## C6H22N4O16P4Zn4 (P-1)
r2SCAN+rVV10 shifted to the HSE06 gap results
refractive index for 589 nm light polarised at an angle of 30° to the b-axis: 1.63
index of refraction at 40° to the a-axis for a wavelength of 589 nm: 1.64
RI at 589 nm (45° from the c axis): 1.65